Computed values

| formula | case | theory | remark | parent-crystal ΔE vs. bulk monoclinic (P21/c) [meV per cation] |
|---|---|---|---|---|
| 6-cation-layer unsupported (101) slab of polar Pmn2_1 HfO2 | indexed on a 3.4 × 5.1 × 3.8 Å cell, with 1 × (OH⁻ added on the positive face and H⁺ added on the negative face) per 26 Å² cell, faces named by its polarization as cut | r2SCAN on r2SCAN+rVV10 geometries | not checked against measurements | 125.0 |